{"formula": "BaMnWO6 (barium manganese tungsten oxide)", "sg": "#149", "case": "-2% uniaxial strain along [11-20]", "xc": "CHGNet 0.3.0 (machine-learned potential)", "remark": "without LO-TO splitting", "maximum zone-center phonon frequency (no LO-TO splitting) [cm⁻¹]": 694}
{"formula": "SnCGeSi5", "sg": "#25", "case": "+6.75% shear strain between [001] and [010]", "xc": "HSE06", "remark": "without LO-TO splitting", "maximum zone-center phonon frequency (no LO-TO splitting) [cm⁻¹]": 703}
{"formula": "KSrRhH6 (potassium strontium rhodium hydride)", "sg": "#216", "case": "+3% biaxial strain in the (110) plane", "xc": "r2SCAN", "remark": "without LO-TO splitting", "maximum zone-center phonon frequency (no LO-TO splitting) [cm⁻¹]": 1891}
{"formula": "intermetallic Ca2Ag8ZnHg", "sg": "#187", "case": "on the lattice of Sr2Ag8ZnHg", "xc": "r2SCAN", "remark": "without LO-TO splitting", "maximum zone-center phonon frequency (no LO-TO splitting) [cm⁻¹]": 204}
{"formula": "Heusler TaRu2Al", "sg": "Fm-3m", "xc": "PBEsol", "remark": "without LO-TO splitting", "maximum zone-center phonon frequency (no LO-TO splitting) [cm⁻¹]": 306}
{"formula": "SrAgLiSi2 (strontium silver lithium silicide)", "sg": "#119", "xc": "HSE06", "remark": "without LO-TO splitting", "maximum zone-center phonon frequency (no LO-TO splitting) [cm⁻¹]": 428}
{"formula": "InSnSb2", "sg": "Cmmm", "case": "on the lattice of AuSnSb2", "xc": "HISS", "remark": "without LO-TO splitting", "maximum zone-center phonon frequency (no LO-TO splitting) [cm⁻¹]": 149}
{"formula": "Ru2Si (ruthenium silicide)", "sg": "#225", "xc": "r2SCAN", "remark": "without LO-TO splitting", "maximum zone-center phonon frequency (no LO-TO splitting) [cm⁻¹]": 401}
{"formula": "Al4NPAs2", "sg": "Pm", "case": "on the lattice of Ga4NPAs2", "xc": "r2SCAN", "remark": "without LO-TO splitting", "maximum zone-center phonon frequency (no LO-TO splitting) [cm⁻¹]": 612}
{"formula": "InPCl6", "sg": "#149", "xc": "BEEF-vdW", "remark": "without LO-TO splitting", "maximum zone-center phonon frequency (no LO-TO splitting) [cm⁻¹]": 322}
{"formula": "AgLu2AsSe2", "sg": "I-4m2", "case": "on the lattice of AgIn2AsSe2", "xc": "PET-OMAD-S (machine-learned potential)", "remark": "without LO-TO splitting", "maximum zone-center phonon frequency (no LO-TO splitting) [cm⁻¹]": 208}
{"formula": "CrB-type yttrium monosilicide", "xc": "r2SCAN", "remark": "without LO-TO splitting", "maximum zone-center phonon frequency (no LO-TO splitting) [cm⁻¹]": 337}
{"formula": "Au2Ni2SnSb (gold nickel tin antimonide)", "sg": "#107", "xc": "SevenNet-l3i5 (machine-learned potential)", "remark": "without LO-TO splitting", "maximum zone-center phonon frequency (no LO-TO splitting) [cm⁻¹]": 175}
{"formula": "Mg2BiS (magnesium bismuth sulfide)", "sg": "#166", "xc": "SevenNet-l3i5 (machine-learned potential)", "remark": "without LO-TO splitting", "maximum zone-center phonon frequency (no LO-TO splitting) [cm⁻¹]": 264}
{"formula": "Ca2Pt3Cu", "sg": "R-3m", "xc": "HSE06", "remark": "without LO-TO splitting", "maximum zone-center phonon frequency (no LO-TO splitting) [cm⁻¹]": 239}
{"formula": "orthorhombic tungsten phosphide", "case": "+1% biaxial strain in the (010) plane", "xc": "PBEsol", "remark": "without LO-TO splitting", "maximum zone-center phonon frequency (no LO-TO splitting) [cm⁻¹]": 415}
{"formula": "HfTiLi2", "sg": "P4mm", "xc": "PBEsol", "remark": "without LO-TO splitting", "maximum zone-center phonon frequency (no LO-TO splitting) [cm⁻¹]": 348}
{"formula": "CdZn2Te3", "sg": "Cc", "case": "+0.75% biaxial strain in the (001) plane", "xc": "r2SCAN", "remark": "without LO-TO splitting", "maximum zone-center phonon frequency (no LO-TO splitting) [cm⁻¹]": 175}
{"formula": "MgZn2AsClI2", "sg": "Pm", "xc": "r2SCAN", "remark": "without LO-TO splitting", "maximum zone-center phonon frequency (no LO-TO splitting) [cm⁻¹]": 304}
{"formula": "AlBiO4", "sg": "P3121", "xc": "PBEsol", "remark": "without LO-TO splitting", "maximum zone-center phonon frequency (no LO-TO splitting) [cm⁻¹]": 825}
{"formula": "MgPtSn", "sg": "F-43m", "xc": "HSE06", "remark": "without LO-TO splitting", "maximum zone-center phonon frequency (no LO-TO splitting) [cm⁻¹]": 240}
{"formula": "ScGeIO6", "sg": "#149", "case": "on the lattice of ScPbIO6", "xc": "HISS", "remark": "without LO-TO splitting", "maximum zone-center phonon frequency (no LO-TO splitting) [cm⁻¹]": 722}
{"formula": "Fr2ZnF5", "sg": "P4/mmm", "xc": "PET-MAD-S 1.6 (machine-learned potential)", "remark": "without LO-TO splitting", "maximum zone-center phonon frequency (no LO-TO splitting) [cm⁻¹]": 365}
{"formula": "Ti2GeAsTe2", "sg": "P-4m2", "xc": "r2SCAN+D3(BJ)", "remark": "without LO-TO splitting", "maximum zone-center phonon frequency (no LO-TO splitting) [cm⁻¹]": 305}